With rev-vdW-DF2, we obtain for CH4* scission to CH3* + H* on Si-terminated CoSi2 (111) precovered by 5.4 CH3 nm⁻² (cell cross-section 1.12 nm^2) (remark: this method missed its lab check on clean surfaces' barriers; the surface itself rearranges) an activation energy from the adsorbed reactant of 1.38 eV, a transition-state energy relative to the gas-phase reactant of 1.22 eV and a transition-state energy relative to that on the clean surface, both referenced to the gas phase of 0.07 eV.
With ωB97M-V//r2SCAN+rVV10, we obtain for the etch step (*N)3Si(NH2) + HF(g) + HF(g) → (*N)3SiF + HF(g) + NH3(g) (HF replacing NH2, with a second HF as the proton's relay) on amorphous Si3N4 with 4.3 NH2 and 4.3 NH per nm² (at a site where one Si atom starts bonded to N at 1.73, N at 1.73, N at 1.79, N at 1.79 Å, 1.16 nm² cell) (remark: r2SCAN+rVV10 missed its lab check on barriers; a higher saddle may lie on the way; its edge-sharing tetrahedra may be unusually reactive; one patch of a glass that a learned potential made; one site of one small amorphous model; the saddle covers only a later part of the step; the surface is metastable, as it has a lower form) an intrinsic barrier from the adsorbed state of 0.71 eV, a transition-state energy relative to the separated reactants of -0.91 eV and an Ea,overall (largest rise from any state to a later one, incl. desorption) of 0.91 eV.
With r2SCAN molecular dynamics, we obtain for one impact of a neutral 50 eV Ar atom on p(2×2) asymmetric-dimer model of clean Si(100) (incident 75° off normal, on a line 0.90 Å from Si at the top and 1.96 Å from Si 0.7 Å below the top, slab at 0 K, depth measured down from the highest host atom, negative above it) (remark: one trajectory, not a mean) a potential energy change at 573.3 fs of 2.55 eV.
Calculations on V_O near the a-HfO2/a-SiO2 interface, model 2 (1.2 Å into the amorphous SiO2 from interface 1, total charge 0, reaction: Si-Si + HF → Si-F + H-Si) with r2SCAN (remark: one path at one site in one model; an end point may not be fully relaxed; may include a change elsewhere in the stack; the reactants have a lower arrangement; not checked against measurements) yield an Ea,fwd of 1.57 eV.
Calculations on an O atom (neighbours Ga at 1.88 Å (which has 4 O), Ga at 1.93 Å (4 O), In at 2.12 Å (6 O); 2.1 Å from the defect) at an O vacancy (charge +2; the missing O was bonded to 3 In and 1 Ga; nearest metals Ga at 2.3 Å, In at 2.3 Å, In at 2.4 Å, In at 2.7 Å and Ga at 2.9 Å) in amorphous In-Ga oxide (In:Ga = 1:2) with r2SCAN ΔSCF (remark: not checked against measurements; a learned potential made the glass; without the cell's charged background, about 0.2 eV higher per unit of positive charge) yield an O 1s chemical shift in binding energy, referenced to the average of all O sites in the defect-free film of 0.60 eV.
With ωB97X-D3(BJ), we obtain for the gas-phase ligand-exchange reaction Ni(CH3)Cl + Al(CH3)3 → Ni(CH3)2 + Al(CH3)2Cl (remark: a ground state's spin is unsure) a Ni-C distance (new bond, first product) of 1.95 Å, a MBO of the newly formed Ni–C bond in product 1 of 1.02 and a first product's Hirshfeld charge on nickel of 0.39 e.
Calculations on a vacancy on Se's site in zinc-blende ZnSe (F-43m) (charge +2, no free-carrier scattering, 1e20 defects/cm³) with HSE06 (partly with r2SCAN force constants) + T-matrix and Boltzmann transport (remark: the same calculation in r2SCAN missed its lab check on dopants that give free carriers; the defect's scattering is probably a little low; a lower structure may have been missed; this charge state may not be the stable one) yield a LTC at 300 K with a 20 nm boundary MFP of 2.84 W m⁻¹ K⁻¹, a LTC at 300 K with a 100 nm boundary MFP of 4.56 W m⁻¹ K⁻¹ and a LTC at 300 K with a 1000 nm boundary MFP of 6.76 W m⁻¹ K⁻¹.
Calculations on Co(CO)3(NO)_ads → Co(CO)3_ads + NO_ads on the Co/Si-terminated (100) face of CoSi (areal density of preadsorbed Si = 13.7 nm⁻²) (cell cross-section 1.17 nm^2) with harmonic transition-state theory on r2SCAN+rVV10//rev-vdW-DF2 (remark: the same calculation in rev-vdW-DF2 missed its lab check on clean surfaces' barriers; an adsorbed state may be short-lived; the surface itself rearranges; the slab's lower magnetic state isn't used; may be too fast, as any rise to the separated fragments isn't counted) yield a log10 of the forward rate constant in s⁻¹ at 200 °C of 7.8, a log10 of the forward rate constant in s⁻¹ at 300 °C of 8.7 and a log10 of the forward rate constant in s⁻¹ at 400 °C of 9.3.
With optB86b-vdW on r2SCAN geometries, we obtain for vacancy-assisted calcium migration in cubic platinum dialuminide (Fm-3m) (replacing aluminum, with an aluminum-site vacancy as its partner) (remark: not checked against measurements) a solute–vacancy binding energy (positive = attractive) of 0.75 eV.
With HSE06, we obtain for a nearest-neighbor Mg_C–H_i pair in cubic diamond (carbon) (spin-polarized, total moment 2 μB at charge state +1 and 1 μB at charge state 0) (remark: such energies were too low in their lab check) a classical (Franck-Condon) emission energy for radiative electron capture at charge +1 of 3.95 eV, a vertical absorption energy for exciting an electron from the defect at charge 0 to the conduction band of 4.30 eV, a vertical optical emission energy, defect to valence band, charge 0 before capture of 0.99 eV and an optical ionization energy (vertical) for hole detrapping from charge +1 of 1.35 eV.
With RPBE//rev-vdW-DF2, we obtain for a chemisorbed O atom on cyclopentadienyl-modified Mo(321) (2.4 ligands/nm²) (cell cross-section 1.67 nm^2) (remark: the same calculation in rev-vdW-DF2 missed its lab check on clean surfaces; the layer has a lower arrangement that the search missed) a formation energy referenced to gas-phase H2O and H2 of -1.19 eV.
Calculations on GaP (F-43m) with C on 3.12% of the Ga sites (7.7×10²⁰ cm⁻³) (periodic array of neutral dopants, at the undoped r2SCAN lattice) with r2SCAN (remark: not checked against measurements) yield a mean linear eigenstrain of the cell of -0.542 %, a relative change in lattice parameter per unit dopant concentration of -7.03 Å^3 and a calculated ΔEg from dopant-induced strain only of -0.027 eV.
Calculations on the reaction HI(g) → I(surface) + 1/2 H2(g) on 4H-SiC(11-20) with 3.7 I per nm² adsorbed onto the initially bare surface (1.07 nm^2 surface supercell) with r2SCAN+rVV10 (remark: this method missed its lab check on metals) yield a mean energy change of the reaction on going from zero to this coverage of -1.52 eV.
Calculations on the bound vacancy–boron pair in cubic niobium (Im-3m) (B coordinated by 11 Nb, vacancy formation energy included, B from B2H6 releasing H2) with r2SCAN+rVV10 on rescaled r2SCAN geometries (remark: not checked against measurements) yield a solution energy without ZPE correction of 1.43 eV and a zero-point-corrected dissolution energy (zero-point term from r²SCAN) of 1.02 eV.
With HSE06 band edges on the r2SCAN+rVV10 line-up, we obtain for an MFM capacitor at V = 0 (film: Pca21 Hf0.5Zr0.5O2 (111), both electrodes: Ru (0001)) (6 cation planes thick, ordered alloy, hcp Ru strained to fit the film, abrupt single-domain model, polarization counted from cubic fluorite, with Mo in place of all the outermost cations and 1 O added for each outermost cation at its top interface, polarized toward the top interface) (remark: this method missed its lab check; rough, as the potential in the film isn't linear; the film became distorted at an interface) an EC − EF at the interface that the polarisation points away from of 2.43 eV, a Φn (P pointing toward the interface) of 2.76 eV, a hole barrier Φh at the interface with negative bound polarization charge of 3.41 eV and a φBp at the interface where P points from the film into the electrode of 3.08 eV.
Calculations on a nearest-neighbor C_O–Mg_Al pair in alpha-alumina (R-3c) (charge -1, spin 1, about C1 symmetry, nucleus: O with 3 Al at 1.81 to 1.99 Å and 1 Mg at 2.08 Å, 2.65 Å from the atom with the most spin) with HSE06 yield a smallest-magnitude principal value of the ¹⁷O hyperfine tensor of -11.3 MHz, a ¹⁷O HFC principal value Aii (second largest in magnitude) of -11.4 MHz, a largest-magnitude principal value of the ¹⁷O hyperfine tensor of -25.8 MHz and a core-polarization contribution to the ¹⁷O isotropic hyperfine coupling constant of 3.56 MHz.